Formula  Space group  Functional  n-type doping limit below the conduction band minimum [eV]  E_pin(p-type) − E_VBM [eV]
zinc-blende InP  F-43m  the study of doping limits (r²SCAN, against HSE06's band edges)  -0.952  -0.42